Calculated properties

When a Re-on-Zn substitution (Re_Zn) in zinc blende ZnSe (for atomic reservoirs at Δμ(Re) = 0 eV and Δμ(Zn) = 0 eV, zero being the pure element) is calculated with r2SCAN with HSE06 band edges (remark: not checked against measurements), the E_f(q = +2, EF = E_VBM) is 2.58 eV, the E_f(q = +1, EF = E_VBM) is 3.13 eV, the E_f(q = 0, EF = E_VBM) is 4.80 eV, the E_f(q = -1, EF = E_VBM) is 7.60 eV and the formation energy with the Fermi level at midgap is 4.34 eV.